{"formula": "trigonal Ti6C", "sg": "P-31m", "case": "in the Hf6C lattice", "xc": "PBEsol+DMFT", "largest lasting moment of a d shell in the paramagnet [μB]": 0.215, "largest instantaneous moment of a d shell [μB]": 1.665, "mass enhancement of the quasiparticles": 1.274}
{"formula": "hexagonal Mo4SiC2P", "sg": "P-6m2", "xc": "PBEsol+DMFT", "largest lasting moment of a d shell in the paramagnet [μB]": 0.123, "largest instantaneous moment of a d shell [μB]": 1.748, "mass enhancement of the quasiparticles": 1.113}